First-principles data

[DFT-r2SCAN] InGaZnO4 quenched into the amorphous state at 270 K ps⁻¹, In atom (bonded to 5 O; to 6 O without the defect; 3.61 Å from the defect) at interstitial H (charge -1; as a hydroxyl; nearest metals Ga at 2.3 Å, Ga at 2.8 Å, In at 3.3 Å, In at 3.3 Å and In at 3.6 Å) (remark: not checked against measurements; a learned potential made the glass; metals trap two of the electrons, and in HSE06 such forms are almost never as stable as charge +1; without the cell's charged background, about 0.2 eV higher per unit of positive charge; with the core hole its sign may differ): In 1s binding energy shift in the initial-state approximation, relative to the In mean in the pristine film = -0.30 eV, initial-state chemical shift of the In 1s XPS binding energy from the same atom's defect-free value = -0.06 eV